We ran r²SCAN on rescaled PBEsol geometries on a free-standing 2.94 nm thick (111) film of Pt in Fm3̄m (13 atomic layers, 300 K, current along [1-21]) (remark: not checked against measurements) and found that its ballistic conductance per unit width for a Fermi level shift of -0.2 eV is 67.9 G₀/nm, its ballistic conductance per unit width for a Fermi level shift of -0.1 eV is 69.9 G₀/nm, its ballistic conductance per unit width for a Fermi level shift of +0.1 eV is 55.4 G₀/nm and its ballistic conductance per unit width for a Fermi level shift of +0.2 eV is 47.6 G₀/nm.

We ran RPBE on rescaled r²SCAN geometries on a free-standing 0.41 nm thick (111) film of NiAl in Pm-3m (5 atomic layers, both faces Al-terminated, 300 K, current along [10-1]) (remark: not checked against measurements) and found that its G_ball/W is 4.82 G₀/nm, its area-specific ballistic conductance G_bal/A is 0.888 ×10¹⁵ S/m², its ballistic conductance per unit area relative to bulk is 0.891 and its conductivity ratio σ/σ_bulk assuming equal, constant relaxation times is 0.926.

When a free-standing 0.48 nm thick (111) film of Au in Fm3̄m (2 atomic layers, 300 K, current along [1-21]) is calculated with PBEsol + non-self-consistent spin-orbit coupling on rescaled r²SCAN geometries (remark: not checked against measurements), the G_ball/W is 5.73 G₀/nm, the area-specific ballistic conductance G_bal/A is 0.941 ×10¹⁵ S/m², the ballistic conductance per unit area relative to bulk is 1.07 and the conductivity ratio σ/σ_bulk assuming equal, constant relaxation times is 1.05.

We ran r2SCAN on a free-standing 0.87 nm thick (111) film of TiSi₂ in Fddd (with a the shortest axis and c the longest, 14 atomic layers, both faces Si-terminated and cut 0.28 Å above the next Si layer, 300 K, current along [10-1]) (remark: not checked against measurements; partly reconstructed from the ideal cut) and found that its G_ball/W is 4.55 G₀/nm, its area-specific ballistic conductance G_bal/A is 0.406 ×10¹⁵ S/m², its ballistic conductance per unit area relative to bulk is 0.698 and its conductivity ratio σ/σ_bulk assuming equal, constant relaxation times is 0.377.

When a free-standing 1.05 nm thick (110) film of RuAl in Pm-3m (5 atomic layers, with 7.9 O atoms/nm² adsorbed in an ordered layer on the top face, 300 K, current along [001]) is calculated with PBEsol on rescaled r²SCAN geometries (remark: not checked against measurements; functionals differ widely on its moments), the G_ball/W is 16.4 G₀/nm, the area-specific ballistic conductance G_bal/A is 1.21 ×10¹⁵ S/m², the ballistic conductance per unit area relative to bulk is 0.942, the conductivity ratio σ/σ_bulk assuming equal, constant relaxation times is 0.606 and the ballistic conductance ratio G/G_clean (same crystallographic direction) is 1.03.

We ran PBEsol on a free-standing 0.4 nm thick (110) film of AlCo in Pm3̄m (2 atomic layers, 300 K, current along [001]) (remark: not checked against measurements; functionals differ widely on its moments) and found that its G_ball/W is 8.30 G₀/nm, its area-specific ballistic conductance G_bal/A is 1.61 ×10¹⁵ S/m², its ballistic conductance per unit area relative to bulk is 3.31, its conductivity ratio σ/σ_bulk assuming equal, constant relaxation times is 2.79 and its percentage of ballistic conductance carried by majority-spin electrons is 45 %.

When a free-standing 1.24 nm thick (100) film of CoSi₂ in Fm3̄m (9 atomic layers, both faces Si-terminated, with 7.1 Cl atoms/nm² adsorbed in an ordered layer on the top face, 300 K, current along [011]) is calculated with PBEsol on rescaled r²SCAN geometries (remark: not checked against measurements), the ballistic conductance per unit width for a Fermi level shift of -0.2 eV is 13.0 G₀/nm, the ballistic conductance per unit width for a Fermi level shift of -0.1 eV is 12.5 G₀/nm, the ballistic conductance per unit width for a Fermi level shift of +0.1 eV is 12.4 G₀/nm and the ballistic conductance per unit width for a Fermi level shift of +0.2 eV is 11.1 G₀/nm.

When a free-standing 1.75 nm thick (100) film of CoSi in P2₁3 (32 atomic layers, both faces Co/Si-terminated and cut 0.87 Å above the next Co/Si layer, 300 K, current along the less conductive in-plane <100> axis) is calculated with r2SCAN (remark: not checked against measurements; magnetic here, unlike the bulk, perhaps spuriously; functionals differ widely on its moments), the G_ball/W is 3.25 G₀/nm, the area-specific ballistic conductance G_bal/A is 0.144 ×10¹⁵ S/m², the ballistic conductance per unit area relative to bulk is 2.19, the conductivity ratio σ/σ_bulk assuming equal, constant relaxation times is 2.17 and the percentage of ballistic conductance carried by majority-spin electrons is 43 %.

We ran r2SCAN on a free-standing 0.83 nm thick (010) film of NiSi in Pnma (5 atomic layers, 300 K, current along [001]) (remark: not checked against measurements) and found that its ballistic conductance per unit width for a Fermi level shift of -0.2 eV is 4.36 G₀/nm, its ballistic conductance per unit width for a Fermi level shift of -0.1 eV is 4.33 G₀/nm, its ballistic conductance per unit width for a Fermi level shift of +0.1 eV is 5.80 G₀/nm and its ballistic conductance per unit width for a Fermi level shift of +0.2 eV is 6.43 G₀/nm.

We ran r2SCAN on a free-standing 0.72 nm thick (110) film of ScAl₃ in Pm3̄m (5 atomic layers, both faces Al-terminated, with 4.2 N atoms/nm² adsorbed in an ordered layer on the top face, 300 K, current along [1-10]) (remark: not checked against measurements) and found that its ballistic conductance per unit width for a Fermi level shift of -0.2 eV is 3.06 G₀/nm, its ballistic conductance per unit width for a Fermi level shift of -0.1 eV is 3.64 G₀/nm, its ballistic conductance per unit width for a Fermi level shift of +0.1 eV is 3.57 G₀/nm and its ballistic conductance per unit width for a Fermi level shift of +0.2 eV is 3.27 G₀/nm.

We ran RPBE on rescaled r²SCAN geometries on a free-standing 1.13 nm thick (110) film of CuAl2 in I4/mcm (11 atomic layers, both faces Al-terminated and cut 0.77 Å above the next Cu layer, 300 K, current along [001]) (remark: not checked against measurements) and found that its ballistic conductance per unit width for a Fermi level shift of -0.2 eV is 15.5 G₀/nm, its ballistic conductance per unit width for a Fermi level shift of -0.1 eV is 14.4 G₀/nm, its ballistic conductance per unit width for a Fermi level shift of +0.1 eV is 14.3 G₀/nm and its ballistic conductance per unit width for a Fermi level shift of +0.2 eV is 15.5 G₀/nm.

We ran PBEsol on rescaled r²SCAN geometries on a free-standing 0.19 nm thick (100) film of AlMo₃ in Pm3̄n (1 atomic layer, both faces Al/Mo-terminated, 300 K, current along the more conductive in-plane <100> axis) (remark: not checked against measurements; functionals differ widely on its moments; very sensitive to the Fermi level) and found that its G_ball/W is 4.56 G₀/nm, its area-specific ballistic conductance G_bal/A is 1.92 ×10¹⁵ S/m², its ballistic conductance per unit area relative to bulk is 3.44, its conductivity ratio σ/σ_bulk assuming equal, constant relaxation times is 6.50 and its proportion of the ballistic conductance G_bal in the spin channel with the higher transmission is 50 %.

We ran r2SCAN on a free-standing 0.63 nm thick (110) film of AlRh in Pm3̄m (3 atomic layers, with 8 F atoms/nm² adsorbed in an ordered layer on the top face, 300 K, current along [001]) (remark: not checked against measurements) and found that its G_ball/W is 5.17 G₀/nm, its area-specific ballistic conductance G_bal/A is 0.634 ×10¹⁵ S/m², its ballistic conductance per unit area relative to bulk is 1.35, its conductivity ratio σ/σ_bulk assuming equal, constant relaxation times is 1.12 and its ballistic conductance ratio G/G_clean (same crystallographic direction) is 0.763.

We ran RPBE on rescaled r²SCAN geometries on a free-standing 2.97 nm thick (111) film of Nb in Im-3m (31 atomic layers, 300 K, current along [1-21]) (remark: not checked against measurements; a slightly lower magnetic state may exist) and found that its ballistic conductance per unit width for a Fermi level shift of -0.2 eV is 34.9 G₀/nm, its ballistic conductance per unit width for a Fermi level shift of -0.1 eV is 31.7 G₀/nm, its ballistic conductance per unit width for a Fermi level shift of +0.1 eV is 26.5 G₀/nm and its ballistic conductance per unit width for a Fermi level shift of +0.2 eV is 24.4 G₀/nm.

When a free-standing 1.86 nm thick (111) film of Cu in Fm3̄m (9 atomic layers, with 9 O atoms/nm² adsorbed in an ordered layer on the top face, 300 K, current along [1-21]) is calculated with PBEsol on rescaled r²SCAN geometries (remark: not checked against measurements; functionals differ widely on its moments), the G_ball/W is 21.5 G₀/nm, the area-specific ballistic conductance G_bal/A is 0.901 ×10¹⁵ S/m², the ballistic conductance per unit area relative to bulk is 0.792, the conductivity ratio σ/σ_bulk assuming equal, constant relaxation times is 0.587 and the ballistic conductance ratio G/G_clean (same crystallographic direction) is 0.811.

When a free-standing 1.35 nm thick (100) film of Ir in Fm3̄m (7 atomic layers, 300 K, current along [001]) is calculated with PBEsol + non-self-consistent spin-orbit coupling on rescaled r²SCAN geometries (remark: not checked against measurements), the ballistic conductance per unit width for a Fermi level shift of -0.2 eV is 28.5 G₀/nm, the ballistic conductance per unit width for a Fermi level shift of -0.1 eV is 27.0 G₀/nm, the ballistic conductance per unit width for a Fermi level shift of +0.1 eV is 27.5 G₀/nm and the ballistic conductance per unit width for a Fermi level shift of +0.2 eV is 27.6 G₀/nm.

When a free-standing 3.94 nm thick (100) film of Mo in Im3̄m (25 atomic layers, 300 K, current along [001]) is calculated with r2SCAN (remark: not checked against measurements), the ballistic conductance per unit width for a Fermi level shift of -0.2 eV is 41.1 G₀/nm, the ballistic conductance per unit width for a Fermi level shift of -0.1 eV is 42.4 G₀/nm, the ballistic conductance per unit width for a Fermi level shift of +0.1 eV is 41.2 G₀/nm and the ballistic conductance per unit width for a Fermi level shift of +0.2 eV is 43.6 G₀/nm.

We ran PBEsol on rescaled r²SCAN geometries on a free-standing 1.82 nm thick (110) film of WSi₂ in I4/mmm (8 atomic layers, 300 K, current along [1-10]) (remark: not checked against measurements) and found that its ballistic conductance per unit width for a Fermi level shift of -0.2 eV is 8.85 G₀/nm, its ballistic conductance per unit width for a Fermi level shift of -0.1 eV is 9.06 G₀/nm, its ballistic conductance per unit width for a Fermi level shift of +0.1 eV is 9.52 G₀/nm and its ballistic conductance per unit width for a Fermi level shift of +0.2 eV is 9.37 G₀/nm.

We ran r2SCAN on a free-standing 0.44 nm thick (111) film of Rh in Fm3̄m (2 atomic layers, 300 K, current along [10-1]) (remark: not checked against measurements; the relaxation wasn't fully converged; magnetic here, unlike the bulk, perhaps spuriously; its moments are unsure; another spin state competes) and found that its G_ball/W is 11.4 G₀/nm, its area-specific ballistic conductance G_bal/A is 2.02 ×10¹⁵ S/m², its ballistic conductance per unit area relative to bulk is 0.872, its conductivity ratio σ/σ_bulk assuming equal, constant relaxation times is 0.671 and its percentage of ballistic conductance carried by majority-spin electrons is 48 %.

When a free-standing 0.22 nm thick (0001) film of NbSi2 in P6222 (1 atomic layer, 300 K, current along [11-20]) is calculated with r2SCAN (remark: not checked against measurements; magnetic here, unlike the bulk, perhaps spuriously; another spin state competes), the ballistic conductance per unit width for a Fermi level shift of -0.2 eV is 4.31 G₀/nm, the ballistic conductance per unit width for a Fermi level shift of -0.1 eV is 4.57 G₀/nm, the ballistic conductance per unit width for a Fermi level shift of +0.1 eV is 5.03 G₀/nm and the ballistic conductance per unit width for a Fermi level shift of +0.2 eV is 5.36 G₀/nm.

When a free-standing 0.2 nm thick (111) film of Co in Fm3̄m (1 atomic layer, 300 K, current along [10-1]) is calculated with PBEsol (remark: not checked against measurements), the G_ball/W is 8.21 G₀/nm, the area-specific ballistic conductance G_bal/A is 3.18 ×10¹⁵ S/m², the ballistic conductance per unit area relative to bulk is 1.91, the conductivity ratio σ/σ_bulk assuming equal, constant relaxation times is 2.20 and the percentage of ballistic conductance carried by majority-spin electrons is 22 %.

We ran r2SCAN on a free-standing 3.05 nm thick (110) film of Ag in Fm3̄m (21 atomic layers, 300 K, current along [1-10]) (remark: not checked against measurements) and found that its ballistic conductance per unit width for a Fermi level shift of -0.2 eV is 34.8 G₀/nm, its ballistic conductance per unit width for a Fermi level shift of -0.1 eV is 35.5 G₀/nm, its ballistic conductance per unit width for a Fermi level shift of +0.1 eV is 36.1 G₀/nm and its ballistic conductance per unit width for a Fermi level shift of +0.2 eV is 36.1 G₀/nm.

When a free-standing 0.31 nm thick (010) film of RhSi in Pnma (2 atomic layers, 300 K, current along [100]) is calculated with r2SCAN (remark: not checked against measurements; very sensitive to the Fermi level), the ballistic conductance per unit width for a Fermi level shift of -0.2 eV is 2.57 G₀/nm, the ballistic conductance per unit width for a Fermi level shift of -0.1 eV is 2.45 G₀/nm, the ballistic conductance per unit width for a Fermi level shift of +0.1 eV is 1.47 G₀/nm and the ballistic conductance per unit width for a Fermi level shift of +0.2 eV is 2.16 G₀/nm.

We ran PBEsol on rescaled r²SCAN geometries on a free-standing 0.43 nm thick (110) film of Mo3Si in Pm-3n (5 atomic layers, both faces Si-terminated, 300 K, current along [001]) (remark: not checked against measurements) and found that its G_ball/W is 3.18 G₀/nm, its area-specific ballistic conductance G_bal/A is 0.574 ×10¹⁵ S/m², its ballistic conductance per unit area relative to bulk is 0.708 and its conductivity ratio σ/σ_bulk assuming equal, constant relaxation times is 0.598.

When a free-standing 1.09 nm thick (111) film of RuSi in Pm3̄m (13 atomic layers, both faces Si-terminated, 300 K, current along [10-1]) is calculated with RPBE on rescaled r²SCAN geometries (remark: not checked against measurements), the G_ball/W is 7.28 G₀/nm, the area-specific ballistic conductance G_bal/A is 0.510 ×10¹⁵ S/m², the ballistic conductance per unit area relative to bulk is 1.16 and the conductivity ratio σ/σ_bulk assuming equal, constant relaxation times is 0.843.

We ran PBEsol on rescaled r²SCAN geometries on a free-standing 4.02 nm thick (100) film of TiN in Fm3̄m (19 atomic layers, 300 K, current along [011]) (remark: not checked against measurements) and found that its G_ball/W is 62.9 G₀/nm, its area-specific ballistic conductance G_bal/A is 1.22 ×10¹⁵ S/m², its ballistic conductance per unit area relative to bulk is 0.961 and its conductivity ratio σ/σ_bulk assuming equal, constant relaxation times is 0.914.

When a free-standing 1.8 nm thick (112) film of TaAs in I4₁md (16 atomic layers, unlike faces with the top one Ta-terminated, 300 K, current along [1-10]) is calculated with PBEsol + non-self-consistent spin-orbit coupling on rescaled r²SCAN geometries (remark: not checked against measurements; functionals differ widely on its moments; run without spin, though it may be magnetic), the ballistic conductance per unit width for a Fermi level shift of -0.2 eV is 2.77 G₀/nm, the ballistic conductance per unit width for a Fermi level shift of -0.1 eV is 3.90 G₀/nm, the ballistic conductance per unit width for a Fermi level shift of +0.1 eV is 2.82 G₀/nm and the ballistic conductance per unit width for a Fermi level shift of +0.2 eV is 2.81 G₀/nm.

When a free-standing 1.84 nm thick (111) film of Al in Fm3̄m (8 atomic layers, 300 K, current along [10-1]) is calculated with r2SCAN (remark: not checked against measurements), the G_ball/W is 25.8 G₀/nm, the area-specific ballistic conductance G_bal/A is 1.08 ×10¹⁵ S/m², the ballistic conductance per unit area relative to bulk is 0.790 and the conductivity ratio σ/σ_bulk assuming equal, constant relaxation times is 0.649.

When a free-standing 0.59 nm thick (001) film of NbAs in I4₁md (4 atomic layers, unlike faces with the top one Nb-terminated, with 8.3 O atoms/nm² adsorbed in an ordered layer on the top face, 300 K, current along the more conductive in-plane <100> axis) is calculated with r2SCAN (remark: not checked against measurements), the ballistic conductance per unit width for a Fermi level shift of -0.2 eV is 2.73 G₀/nm, the ballistic conductance per unit width for a Fermi level shift of -0.1 eV is 3.25 G₀/nm, the ballistic conductance per unit width for a Fermi level shift of +0.1 eV is 3.77 G₀/nm and the ballistic conductance per unit width for a Fermi level shift of +0.2 eV is 3.81 G₀/nm.

We ran PBEsol on rescaled r²SCAN geometries on a free-standing 0.35 nm thick (001) film of Ni₂Si in Pnma (6 atomic layers, both faces Ni-terminated and cut 0.64 Å above the next Si layer, 300 K, current along [100]) (remark: not checked against measurements) and found that its G_ball/W is 3.09 G₀/nm, its area-specific ballistic conductance G_bal/A is 0.683 ×10¹⁵ S/m², its ballistic conductance per unit area relative to bulk is 0.997 and its conductivity ratio σ/σ_bulk assuming equal, constant relaxation times is 0.780.

When a free-standing 4.02 nm thick (110) film of IrAl in Pm-3m (19 atomic layers, 300 K, current along [001]) is calculated with PBEsol on rescaled r²SCAN geometries (remark: not checked against measurements), the ballistic conductance per unit width for a Fermi level shift of -0.2 eV is 21.5 G₀/nm, the ballistic conductance per unit width for a Fermi level shift of -0.1 eV is 21.4 G₀/nm, the ballistic conductance per unit width for a Fermi level shift of +0.1 eV is 20.6 G₀/nm and the ballistic conductance per unit width for a Fermi level shift of +0.2 eV is 24.7 G₀/nm.

When a free-standing 0.65 nm thick (100) film of TiSi in Pnma (8 atomic layers, both faces Ti-terminated and cut 0.86 Å above the next Si layer, 300 K, current along [001]) is calculated with RPBE on rescaled r²SCAN geometries (remark: not checked against measurements; very sensitive to the Fermi level), the ballistic conductance per unit width for a Fermi level shift of -0.2 eV is 4.30 G₀/nm, the ballistic conductance per unit width for a Fermi level shift of -0.1 eV is 1.81 G₀/nm, the ballistic conductance per unit width for a Fermi level shift of +0.1 eV is 3.17 G₀/nm and the ballistic conductance per unit width for a Fermi level shift of +0.2 eV is 5.13 G₀/nm.